Q: What does PBEsol give for a (010)-oriented surface of ScAgF4 (P21/c) (d_slab = 10.3 Å)?
A: The electron affinity χ is 4.2 eV.

Q: What does r2SCAN give for a (010)-oriented surface of Hf2Co4Ga3 (C2/m) (d_slab = 8.6 Å)?
A: The work function φ is 4.3 eV.

Task: estimate the PBEsol result for Ti5V3C2N2 (Cm).
Answer: electronic density of states near the Fermi level (within about 0.4 eV) 0.571 states/eV per atom

Q: What does vdW-DF-cx give for Ti3Mn8Ga (P3m1)?
A: The electronic density of states near the Fermi level (within about 0.4 eV) is 1.153 states/eV per atom.

Q: What does r2SCAN+D4 give for Cd3S2Se (Fdd2)?
A: The enthalpy of formation is -0.8 eV atom⁻¹.

Q: What does PBEsol give for SrSiBi2O8 (P-3)?
A: The highest Γ-point phonon frequency of the simulation cell is 716.7 1/cm.

Task: estimate the r2SCAN result for Zr8Ir3Rh3Co2 (Cm).
Answer: mean separation ⟨d⟩ between rhodium and its 11 closest neighbors 2.876 Å and mean separation ⟨d⟩ between iridium and its 11 closest neighbors 2.869 Å

Q: What does LDA give for the (110) surface of Ir2ZnGa (P4/mmm) (12.7 Å film) (remark: doubtful)?
A: The electronic density of states near the Fermi level (within about 0.2 eV) is 0.635 states/eV per atom.

Task: estimate the PBEsol result for a (010)-oriented surface of CuHg2InSe4 (Cm) (d_slab = 8.4 Å).
Answer: VBM depth below vacuum 5.1 eV

Task: estimate the PBEsol result for a (001)-oriented surface of elemental rubidium (Rb) (I4/mmm) (d_slab = 5.3 Å).
Answer: surface energy per unit area 0.1 J/m^2

Q: What does HSE06 give for a neutral Si-on-Pt antisite (12-fold site) in SrPt3Si2 (P63/mmc) (36-atom cell, from the pure elements) (remark: doubtful: it includes the strain energy of another functional's geometry)?
A: The E_f is 1.5 eV.

Task: estimate the HSE06 result for a (010)-oriented surface of Ga4BNP4 (Cm) (d_slab = 7.2 Å).
Answer: electron affinity χ 3.8 eV

Task: estimate the MACE-MPA-0 (machine-learned potential) result for a (10-11)-oriented surface of Cr2Rh2C (R-3m) (d_slab = 4.7 Å).
Answer: surface energy per unit area 2.2 J/m^2

Task: estimate the WC result for a (010)-oriented surface of arsenopyrite-type FeAsTe (d_slab = 9.1 Å) (remark: doubtful: it includes the strain energy of another functional's geometry).
Answer: surface energy per unit area 1.2 J/m^2

Q: What does vdW-DF-cx give for Hf substituting for Zr (15-fold site) in Zr3AlS (Cmcm) (1 in 18)?
A: The electronic density of states near the Fermi level (within about 0.4 eV) is 0.689 states/eV per atom.

Q: What does HSE06 give for a (100)-oriented surface of Ni5Al3 (Pbam) (d_slab = 7.4 Å)?
A: The electronic density of states near the Fermi level (within about 0.2 eV) is 0.373 states/eV per atom.

Task: estimate the HSE06 result for a (11-20)-oriented surface of ZrCo2P2 (P-3m1) (d_slab = 7.3 Å).
Answer: work function φ 4.3 eV

Task: estimate the PBEsol result for an iron-for-palladium substitution (Fe_Pd) (next to 8 Mg, 1 Ni and 5 Pd) in Mg5Pd4Ni (P4/mmm) (1 out of 16).
Answer: electronic density of states near the Fermi level (within about 0.4 eV) 0.396 states/eV per atom, spin polarisation in the vicinity of the Fermi level -16.25 %, total spin moment per cell 1.867 μB and largest on-site spin moment 2.315 μB

Task: estimate the vdW-DF-cx result for a (100)-oriented surface of Ca2LaIr (Pnma) (d_slab = 3.8 Å).
Answer: electronic density of states near the Fermi level (within about 0.2 eV) 0.682 states/eV per atom

Task: estimate the EAM (force field) result for PtCu2Ni4 (P-1).
Answer: transverse sound velocity vt of the polycrystalline aggregate 2.528 km s⁻¹ and Debye temperature ΘD from the average sound velocity 375.5 K

Task: estimate the HLE17 result for a germanium-for-bismuth substitution (Ge_Bi) (site 2 of 2) in bismuth orthotantalate (BiTaO4) (P-1) (1 out of 4).
Answer: total spin moment per cell 0.998 μB and largest on-site spin moment 0.393 μB

Task: estimate the PBEsol result for a (010)-oriented surface of aluminium antimonide (AlSb) (Cm) (d_slab = 4.8 Å).
Answer: surface energy per unit area 0.5 J/m^2

Task: estimate the r2SCAN result for a (010)-oriented surface of LaScC (Pmmn) (d_slab = 4.6 Å).
Answer: surface energy per unit area 0.9 J/m^2

Task: estimate the PBEsol+DMFT result for Cr3Co (Immm).
Answer: largest long-lived d-shell local moment in the paramagnetic state 0.618 μB, largest instantaneous d-shell magnetic moment 1.962 μB and m*/m_band 1.715